Calculated properties

compound, system, functional, remark, initial-state O 1s binding-energy shift (relative to its element's mean in the defect-free film) [eV], initial-state O 1s binding-energy shift (relative to the same atom without the defect) [eV]
InGaZnO₄ in the amorphous phase, "O atom (bonded to 1 In and 2 Ga; 2.93 Å from the defect) at an O vacancy holding one H (charge -1; as H on metal; the missing O was bonded to 1 In and 3 Zn; nearest metals Zn at 1.7 Å, Zn at 1.9 Å, Zn at 2.6 Å, In at 3.1 Å and Ga at 3.3 Å)", r2SCAN meta-GGA, "not checked against measurements; a learned potential made the glass; metals trap two of the electrons, and in HSE06 such forms are almost never as stable as charge +1; without the cell's charged background, about 0.2 eV higher per unit of positive charge; with the core hole its sign may differ", 0.32, 0.56